Crystal	Space group	Functional	Remark	Highest-frequency Γ mode without LO–TO splitting [cm-1]
Hf2NbRu2Cu	P4mm	PET-OMat-S (machine-learned potential)	without LO-TO splitting	225
Mg2GaPN4	Pmn2_1	PBEsol	without LO-TO splitting	922
ZnBiO2I	I4mm	AM05	without LO-TO splitting	498
ordered Cs0.5K0.5S	Imm2	LDA	without LO-TO splitting	482